* Ga3AlBSb5 (space group R3m), +2% biaxial strain in the (0001) plane: PET-OMat-S (machine-learned potential) strain-induced change in total energy 7.086 meV atom⁻¹, mean in-plane normal stress in the tension-positive convention 2.003 GPa